Relaxed structures from a DFT study of the reaction HCl* → Cl* + H* on Si-terminated IrSi(011) (axes b < a < c) precovered with 12.7 F per nm²

They can include metastable forms and reference structures, such as a clean host or a free molecule. Learned potentials proposed many of the starting structures, and made any amorphous part.

A slab (F20Ir48Si48), relaxed in rev-vdW-DF2 with the first 48 atoms held:
116
Lattice="13.176 0 0 -5.5698 11.9409 0 0 0 22.5" pbc="T T F"
Si 6.923 2.416 6
Si -0.296 2.818 6
Si 2.237 5.401 6
Si 8.194 5.803 6
Si -2.449 8.386 6
Si 3.507 8.788 6
Si 6.04 11.371 6
Si -1.179 11.774 6
Ir 0.398 0.6 6.788
Ir 4.62 2.107 6.788
Ir 8.888 3.585 6.788
Ir -0.066 5.092 6.788
Ir 4.201 6.571 6.788
Ir 8.423 8.078 6.788
Ir -0.485 9.556 6.788
Ir 3.737 11.063 6.788
Ir 6.696 0.194 7.05
Ir 10.963 1.672 7.05
Ir 2.009 3.179 7.05
Ir 6.277 4.657 7.05
Ir -2.677 6.164 7.05
Ir 1.59 7.643 7.05
Ir 5.812 9.15 7.05
Ir -3.096 10.628 7.05
Si 2.703 0.961 7.837
Si 8.66 1.364 7.837
Si 11.193 3.947 7.837
Si 3.973 4.349 7.837
Si 6.506 6.932 7.837
Si -0.713 7.334 7.837
Si 1.82 9.917 7.837
Si 7.777 10.319 7.837
Si 12.434 0.724 8.916
Si 5.215 1.126 8.916
Si 7.747 3.709 8.916
Si 0.528 4.111 8.916
Si 3.061 6.694 8.916
Si 9.018 7.096 8.916
Si -1.625 9.68 8.916
Si 4.331 10.082 8.916
Ir 10.131 0.415 9.704
Ir 1.222 1.894 9.704
Ir 5.444 3.401 9.704
Ir 9.712 4.879 9.704
Ir 0.758 6.386 9.704
Ir 5.025 7.864 9.704
Ir -3.929 9.371 9.704
Ir 0.339 10.849 9.704
Ir 11.796 2.938 9.894
Ir 2.791 4.445 9.923
Ir 7.112 5.943 9.929
Ir 2.451 8.965 9.947
Ir 6.593 10.411 9.915
Ir -2.26 11.923 9.926
Ir 7.508 1.497 10.03
Ir -1.863 7.451 10.01
Si 9.542 2.66 10.632
Si 4.791 5.646 10.616
Si -4.581 11.62 10.612
Si 3.514 2.29 10.73
Si -1.157 5.212 10.73
Si 7.296 8.251 10.733
Si 0.168 8.624 10.674
Si 2.637 11.243 10.758
Si -0.001 2.061 11.843
Si -0.97 10.902 11.84
Si 8.443 4.91 11.852
Si 1.409 5.291 11.909
Si 3.822 8.031 11.869
Si -3.413 8.177 11.851
Si 5.201 11.248 11.863
Si 6.035 2.149 11.967
Ir 10.873 1.614 12.316
Ir 6.084 4.472 12.296
Ir -3.277 10.477 12.298
Ir 1.459 7.578 12.376
Ir 8.295 2.677 12.535
Ir 1.033 11.792 12.531
Ir 4.069 1.16 12.631
Ir 2.115 3.023 12.629
Ir 3.753 5.812 12.621
Ir -2.655 5.957 12.577
Ir 7.912 7.088 12.618
Ir -1.196 8.603 12.555
Ir 5.983 9.003 12.649
Ir 7.539 11.754 12.603
Ir -0.522 4.303 12.737
Ir 3.286 10.264 12.762
Si -0.344 6.532 13.621
Si 1.293 1.182 13.99
Si 5.182 7.132 13.985
F 10.458 0.864 14.453
F 8.96 3.632 14.515
F -0.737 9.715 14.546
Si 10.072 4.899 14.604
F 6.343 6.157 14.631
F -4.339 9.465 14.559
Si 7.2 9.469 14.627
Si 0.432 10.924 14.626
Si 3.707 11.638 14.636
Si 3.027 3.635 14.718
F 2.421 0.31 14.779
F 4.645 3.603 14.779
F 0.317 1.722 15.144
F 2.639 5.147 15.124
F 8.146 0.672 15.241
F -0.298 6.624 15.221
F 6.904 10.946 15.202
F -1.893 4.09 15.287
F 4.356 7.628 15.261
F 1.533 10.097 15.458
F -0.258 11.928 15.651
F 9.421 5.789 15.75
F 6.933 8.51 15.871
F 4.244 10.782 15.858
F 2.618 2.785 15.999
